Simulation summary

At the HSE06+MBD-FI (on r2SCAN+U+rVV10's structures) level, CuS4O13 [P-1, triclinic] (scheme: MBD-FI, parts: layers) shows an E_exf (HSE06+MBD-FI) of 7.6 meV Å⁻².
At the HSE06+MBD-FI level, BiO(NO3) [Pcca, orthorhombic] (scheme: MBD-FI, parts: layers) shows an E_exf (HSE06+MBD-FI) of 9.1 meV Å⁻².